{"compound": "bare Ru(0001)", "system": "tetrakis(dimethylamido)hafnium adsorbed on a full inhibitor layer of 1,2-ethanedithiol (bound by ethanedithiol → C2H5S2* + ½ H2; 3.2 per nm²), less one molecule per cell,, 1.57 nm² cell, gas at 10 Pa", "method": "transition-state theory on rev-vdW-DF2//r²SCAN+rVV10", "remark": "not checked against measurements; with estimated vibrations", "log10 of the equilibrium fractional coverage by the intact molecule, ignoring reactions (250 °C)": -6.9}
{"compound": "a-MoO3 surface (4.1 OH nm⁻²) representing the native oxide of molybdenum", "system": "MoCl5 adsorbed on a full inhibitor layer of (dimethylamino)trimethylsilane (bound by SiMe3(NMe2) + H* → SiC3H9* + C2H7N; 2.7 per nm²), cell footprint 1.46 nm², gas pressure set to 10 Pa", "method": "transition-state theory on HSE06-D3(BJ)//r²SCAN+rVV10", "remark": "not checked against measurements; a surface atom is drawn up, over an unknown barrier; one patch of a glass that a learned potential made; with estimated vibrations", "log10 of the equilibrium fractional coverage by the intact molecule, ignoring reactions (400 °C)": -11.8}